{"formula": "a-InGaZnO4 (low density, 4.75 g/cc)", "case": "O atom (of a hydroxyl; neighbours In at 2.23 Å (which has 5 O), In at 2.26 Å (5 O), Zn at 2.37 Å (4 O); H at 0.966 Å; 0.97 Å from the defect) at interstitial H (charge +1; as a hydroxyl; nearest metals In at 2.7 Å, In at 2.8 Å, Zn at 2.9 Å, In at 3.2 Å and In at 3.6 Å)", "xc": "r2SCAN ΔSCF", "remark": "a learned potential made the glass; includes a lasting rearrangement of the glass; without the cell's charged background, about 0.2 eV higher per unit of positive charge", "core-level O 1s binding-energy shift (relative to its element's mean in the defect-free film) [eV]": 1.92}
{"formula": "AlAs", "case": "Zr atom occupying an Al lattice site (Zr(Al)), charge state +1, free-carrier scattering neglected, defect concentration 1 × 10²⁰ cm⁻³", "xc": "r2SCAN + T-matrix and Boltzmann transport", "remark": "this method missed its lab check on dopants that give free carriers; the defect's scattering is probably a little low", "reduction of the lattice thermal conductivity at 300 K [%]": 67, "added thermal resistivity at 300 K [m K/kW]": 20}